DFT results

| Compound | Space group | Case | Functional | Remark | Net spin moment of the cell [μB] | Largest spin moment on one atom [μB] |
|---|---|---|---|---|---|---|
| SrTa2O6 | Pnma | As substituting for O (site 2 of 4), 1 in 24 | DFT-PBEsol | - | 1 | 0.319 |
| SrS2O6 | - | Cl_S defect in a sheet, 25% Cl-doped | DFT-PBEsol | - | 1 | 0.162 |
| InNiRbCl6 | P312, trigonal | In_i⁰ defect, 27-atom host supercell | DFT-r2SCAN | - | 5 | 1.433 |
| Sn2ZnNa2S6 | Fdd2, orthorhombic | In_Sn defect, site fraction 1/8 | DFT-r2SCAN | - | 1 | 0.493 |
| layered NbLiO2 | - | Re_Nb defect, site fraction 1/8 | DFT (LDA) | - | 0.000 | 0.000 |
| Zn4Cd3O7 | R3m, rhombohedral | V_Zn⁰ defect (site 3 of 4), 42-atom host supercell | AM05 | doubtful: the moment doesn't fit the electron count, so bands are partly filled on this k-mesh | 1.84 | 0.333 |
| VTe2H | R3m, rhombohedral | Vac_H⁰ defect, 28-atom host supercell | rVV10 | - | 1 | 0.283 |
| Al5GaAs4Sb2 | P3m1, trigonal | V_Sb⁰ defect (site 1 of 2), 48-atom host supercell | DFT-PBEsol | doubtful: the moment doesn't fit the electron count, so bands are partly filled on this k-mesh | 0.786 | 0.087 |